| formula | case | functional | remark | energy above the polar orthorhombic phase (Pca2_1) [meV per formula unit] |
|---|---|---|---|---|
| monoclinic (P21/c) Hf0.5Zr0.5O2 with Ga on 6.25% of the cation sites and P on 6.25% of the cation sites | stress-free, one quasi-random Hf14Zr14Ga2P2O64 cell | PBEsol | not checked against measurements | -59.6 |